hybrid DFT (HSE06) predicts that triclinic Pb$_3$HgS$_4$ (space group P1) has a calculated E$_{gap}$ of 1.28 eV. PET-OMAD-S (machine-learned potential) gives rhombohedral Ti$_2$GaC (space group R3m) a Voigt–Reuss–Hill shear modulus of 93.41 GPa, a Young's modulus (Voigt–Reuss–Hill average) of 227.4 GPa, an elastic stiffness constant C$_{11}$ of 272.5 GPa, an elastic stiffness constant C$_{12}$ of 75.59 GPa, an elastic stiffness constant C$_{13}$ of 67.82 GPa and an elastic stiffness constant C$_{33}$ of 242.7 GPa. DFT (PBEsol) predicts that WCoNi6 (space group Fmmm) has an a-axis lattice constant of 4.979 Å, a b of 7.077 Å, a lattice parameter c of 9.910 Å, a mass per unit volume of 11.32 g/cc and a mean NN distance of 2.457 Å. DFT (PBEsol) predicts that orthorhombic BaZnGa$_2$ (space group Cmcm) has an average DOS within approximately ±0.2 eV of the Fermi level of 0.216 states/eV per atom.